First-principles data

Task: estimate the SCAN result for Cr2NbWN4 (P3m1).
Answer: computed bandgap 0.00 eV

Q: What does HSE12s give for Ni5AgIn9 (P31m)?
A: The computed bandgap is 0.00 eV.

Task: estimate the rev-vdW-DF2 result for WVSe4 (Cmm2).
Answer: computed bandgap 0.00 eV

Q: What does PBEsol give for Ti2NbCu6Al3 (P4/mmm) (-1.5% biaxial strain in the (001) plane)?
A: The computed bandgap is 0.00 eV.

Q: What does LDA give for KCaSn2O6 (Cmmm) (on the lattice of KCaNb2O6)?
A: The computed bandgap is 0.00 eV.

Q: What does HSE06 give for RbMgSb (P4/nmm)?
A: The computed bandgap is 1.64 eV.

Task: estimate the r²SCAN+rVV10 result for CaTi2In4 (I4/mmm).
Answer: computed bandgap 0.00 eV

Task: estimate the HSE06 result for CuHgAlSe3 (Cm).
Answer: computed bandgap 0.93 eV